r2SCAN shifted to the HSE06 gap run on monoclinic Na3YIn2O6 (space group No. 12) finished: index of refraction at 589 nm for light polarized perpendicular to the ab-plane = 1.82, refractive index for 589 nm light polarised parallel to the a-axis = 1.90, refractive index along the b axis at 589 nm = 1.90
r2SCAN+rVV10 run on Hg3SnTe2F6 (space group C2/m) finished: E_f = -1.73 eV atom⁻¹
r²SCAN run on orthorhombic Fe3Co (space group No. 71) finished: relative change in magnetic moment per unit volumetric strain, (dM/M)/(dV/V) = 0.47, modulus of hydrostatic compression = 190 GPa
r²SCAN run on tetragonal Ca4Zn (space group No. 139) finished: Ca 3d PDOS at E_F (states/eV/Ca atom) = 0.87, Zn 3d PDOS at E_F (states/eV/Zn atom) = 0.007
r²SCAN run on cubic La4RhZn (space group No. 216) finished: La 5d PDOS at E_F (states/eV/La atom) = 0.84, La 4f PDOS at E_F (states/eV/La atom) = 0.080, Rh 4d PDOS at E_F (states/eV/Rh atom) = 0.21, Zn 3d PDOS at E_F (states/eV/Zn atom) = 0.007
r2SCAN+U+rVV10 run on trigonal Cs2NaNiBr6 (space group No. 164) finished: average partial charge on cesium by Bader partitioning = 0.85 e, average partial charge on sodium by Bader partitioning = 0.86 e, average partial charge on nickel by Bader partitioning = 0.99 e, average partial charge on bromine by Bader partitioning = -0.59 e
r²SCAN run on monoclinic YSc3Te2 (space group No. 12) finished: mean-field ordering temperature = 226 K, Curie–Weiss temperature = 226 K, magnon band width = 181 meV
r2SCAN+U run on monoclinic Fr5PuO6 (space group No. 12) finished: energy above the ground-state hull = 0.0 meV/atom, volumetric mass density = 8.02 g cm⁻³
r2SCAN+rVV10 run on C10H6O4N4 (space group Fmmm) finished: avg. Bader vol. (C) = 8.1 Å³, avg. Bader vol. (H) = 3.2 Å³, avg. Bader vol. (O) = 16.6 Å³, avg. Bader vol. (N) = 12.1 Å³
r²SCAN run on rhombohedral Ca2LaPt9 (space group No. 166) finished: real part of the dielectric function at 633 nm = -8.1, imaginary permittivity ε″ at 633 nm = 24
r²SCAN run on rhombohedral Cr3Se8 (space group No. 148) finished: ħω_p = 0.30 eV, root mean square (RMS) electron velocity on the Fermi surface = 1.70 ×10⁵ m/s, minimum plasma frequency = 0.27 eV, ω_p,max = 0.31 eV, transport spin polarisation = 31 %
r²SCAN run on Sc6Rh5Al7 (space group P63/mcm) finished: density of states at the Fermi level = 0.49 per eV per atom
r²SCAN run on Fe4Rh5 (space group I4/mmm) finished: calculated energy band gap = 0.00 eV
r²SCAN run on hexagonal ScZnGa (space group No. 186) finished: reflectance at 450 nm = 46 %, reflectance at 550 nm = 51 %, reflectance at 633 nm = 58 %, reflectance at 650 nm = 60 %
r²SCAN run on tetragonal Y3AuGa12 (space group No. 123) finished: free-carrier plasma energy without interband screening = 4.93 eV, minimum unscreened plasma energy over polarizations = 3.45 eV, ħω of the lowest plasmon = 14.02 eV, −Re(ε)/Im(ε) at a wavelength of 633 nm = 0.42, absorptance averaged over the solar spectrum in the opaque limit = 28 %, daylight transmission at 10 nm thickness = 11 %
HSE run on monoclinic C6H14Cl2N2O2Pt (space group No. 7) finished: calculated lowest direct bandgap = 4.44 eV, calculated fundamental gap including spin–orbit effects = 4.15 eV, calculated SOC-corrected minimum direct gap = 4.20 eV